r2SCAN gives Cuᵢ–C_O in α-Al₂O₃ in R-3c, no. 167 (most stable configuration of each charge state) (remark: the supercell may bias an open shell's anisotropy; not checked against measurements) a dE_f/dε for biaxial strain in the (001) plane, tension positive, q = 0 of -278 meV/%, a rate of change of the formation energy with uniaxial-stress tensile strain along [100], q = 0, lowest value over orientations of -116 meV/% and a dE_f/dε for uniaxial stress ∥ [100] (ε > 0 in tension, q = 0, max. over orientations) of -72 meV/%.
HSE06 predicts that Sn on Si's site next to Zr on Si's site in alpha-quartz SiO2 in P3221 (in its lowest form at each charge) (remark: the supercell may bias an open shell's anisotropy; not checked against measurements) has a biaxial strain coefficient of the formation energy ((001) plane, tensile strain positive) in charge state +1, Fermi energy at the valence-band maximum of -44 meV/%, a lowest slope of formation energy vs. tensile strain among defect orientations, uniaxial stress along [100], charge +1, Fermi level at the valence band maximum of -55 meV/% and a formation energy change per unit tensile strain under [100] uniaxial stress, highest value over orientations, q = +1, EF at the valence band maximum of 28 meV/%.
r2SCAN gives C on O's site next to Sc on Hf's site in HfO2 in Pca21 (in its lowest form at each charge) (remark: the supercell may bias an open shell's anisotropy; not checked against measurements) a biaxial strain coefficient of the formation energy ((001) plane, tensile strain positive) in charge state +2, Fermi energy at the valence-band maximum of -104 meV/% and a dE_f/dε (uniaxial stress ∥ [100], tensile ε > 0, q = +2, EF = E_VBM) of -17 meV/%.
DD-r2SCAN predicts that Mg on In's site next to Zr on In's site in bixbyite In2O3 in Ia-3 (in its lowest form at each charge) (remark: the supercell may bias an open shell's anisotropy; not checked against measurements) has a biaxial strain coefficient of the defect formation energy ((001) plane, tensile positive), lowest value over all orientations, charge state +1, Fermi energy at the valence-band edge of 11 meV/%, a max. slope of formation energy vs. (001) biaxial tensile strain across orientational variants of the defect, q = +1, EF = VBM of 75 meV/%, a lowest slope of formation energy vs. tensile strain among defect orientations, uniaxial stress along [110], charge +1, Fermi level at the valence band maximum of -4 meV/% and a formation energy change per unit tensile strain under [110] uniaxial stress, highest value over orientations, q = +1, EF at the valence band maximum of 28 meV/%.
HSE06 predicts that La_Ca–La_Ca in fluorite CaF₂ (most stable configuration of each charge state) (remark: the supercell may bias an open shell's anisotropy; not checked against measurements) has a biaxial strain coefficient of the defect formation energy ((001) plane, tensile positive), lowest value over all orientations, charge state +1, Fermi energy at the valence-band edge of -175 meV/%, a max. slope of formation energy vs. (001) biaxial tensile strain across orientational variants of the defect, q = +1, EF = VBM of -136 meV/%, a lowest slope of formation energy vs. tensile strain among defect orientations, uniaxial stress along [110], charge +1, Fermi level at the valence band maximum of -49 meV/% and a formation energy change per unit tensile strain under [110] uniaxial stress, highest value over orientations, q = +1, EF at the valence band maximum of -22 meV/%.
DD-r2SCAN predicts that Fe on Ga's site next to Si on Ga's site in β-Ga2O3 in C2/m (in its lowest form at each charge) (remark: the pair may not be bound; the supercell may bias an open shell's anisotropy; not checked against measurements) has a biaxial strain coefficient of the formation energy ((001) plane, tensile strain positive) in charge state +2, Fermi energy at the valence-band maximum of 100 meV/% and a dE_f/dε (uniaxial stress ∥ [100], tensile ε > 0, q = +2, EF = E_VBM) of 38 meV/%.
HSE06 gives N_O–La_Zr in ZrSiO₄ in I4₁/amd, no. 141 (most stable configuration of each charge state) (remark: the spin is unsure; the supercell may bias an open shell's anisotropy; not checked against measurements) a dE_f/dε for biaxial strain in the (001) plane, tension positive, q = 0 of -378 meV/%, a rate of change of the formation energy with uniaxial-stress tensile strain along [100], q = 0, lowest value over orientations of -211 meV/% and a dE_f/dε for uniaxial stress ∥ [100] (ε > 0 in tension, q = 0, max. over orientations) of -150 meV/%.
DD-r2SCAN predicts that F_O–Al_Sc in C-type Sc₂O₃ (most stable configuration of each charge state) (remark: the supercell may bias an open shell's anisotropy; not checked against measurements) has a (dE_f/dε_∥)_min over orientations, (001) biaxial strain, tension positive, q = 0 of 66 meV/%, an upper bound over defect orientations of the formation energy change per unit tensile biaxial strain in the (001) plane, defect charge 0 of 84 meV/%, a rate of change of the formation energy with uniaxial-stress tensile strain along [110], q = 0, lowest value over orientations of 13 meV/% and a dE_f/dε for uniaxial stress ∥ [110] (ε > 0 in tension, q = 0, max. over orientations) of 52 meV/%.
HSE06 gives the point defect Ti_Y in cubic Y₂O₃ (most stable configuration of each charge state) (remark: the supercell may bias an open shell's anisotropy; not checked against measurements) a biaxial strain coefficient of the formation energy ((001) plane, tensile strain positive) in charge state -1, Fermi energy at the valence-band maximum of 31 meV/%, a lowest slope of formation energy vs. tensile strain among defect orientations, uniaxial stress along [110], charge -1, Fermi level at the valence band maximum of 6 meV/% and a formation energy change per unit tensile strain under [110] uniaxial stress, highest value over orientations, q = -1, EF at the valence band maximum of 19 meV/%.
HSE06 gives the point defect Rh_Sn in rutile SnO₂ in P4₂/mnm, no. 136 (most stable configuration of each charge state) (remark: the supercell may bias an open shell's anisotropy; not checked against measurements) a dE_f/dε for biaxial strain in the (001) plane, tension positive, q = 0 of 94 meV/% and a strain derivative of the defect formation energy under uniaxial tension along [100], charge state 0 of 20 meV/%.
DD-r2SCAN gives Ti_Hf–La_Zr in ordered Hf₀.₅Zr₀.₅O₂ in Pc, no. 7 (ordered alloy, lowest-energy configuration for each charge state) (remark: the supercell may bias an open shell's anisotropy; not checked against measurements) a biaxial strain coefficient of the formation energy ((001) plane, tensile strain positive) in charge state -2, Fermi energy at the valence-band maximum of -227 meV/% and a dE_f/dε (uniaxial stress ∥ [100], tensile ε > 0, q = -2, EF = E_VBM) of -27 meV/%.
DD-r2SCAN gives Nb_Zr–La_Zr in monoclinic ZrO₂ in P2₁/c, no. 14 (most stable configuration of each charge state) (remark: the pair may not be bound; the supercell may bias an open shell's anisotropy; not checked against measurements) a biaxial strain coefficient of the formation energy ((001) plane, tensile strain positive) in charge state -2, Fermi energy at the valence-band maximum of -333 meV/% and a dE_f/dε (uniaxial stress ∥ [100], tensile ε > 0, q = -2, EF = E_VBM) of -166 meV/%.
DD-r2SCAN predicts that the point defect Ni_Mg in MgO (most stable configuration of each charge state) (remark: the supercell may bias an open shell's anisotropy; not checked against measurements) has a biaxial strain coefficient of the defect formation energy ((001) plane, tensile positive), lowest value over all orientations, charge state +1, Fermi energy at the valence-band edge of 7 meV/%, a max. slope of formation energy vs. (001) biaxial tensile strain across orientational variants of the defect, q = +1, EF = VBM of 76 meV/%, a lowest slope of formation energy vs. tensile strain among defect orientations, uniaxial stress along [110], charge +1, Fermi level at the valence band maximum of 3 meV/% and a formation energy change per unit tensile strain under [110] uniaxial stress, highest value over orientations, q = +1, EF at the valence band maximum of 36 meV/%.
r2SCAN gives V_N–Al_Si in sinoite (Si₂N₂O) (most stable configuration of each charge state) (remark: the supercell may bias an open shell's anisotropy; not checked against measurements) a biaxial strain coefficient of the formation energy ((001) plane, tensile strain positive) in charge state -1, Fermi energy at the valence-band maximum of -22 meV/% and a dE_f/dε (uniaxial stress ∥ [100], tensile ε > 0, q = -1, EF = E_VBM) of -53 meV/%.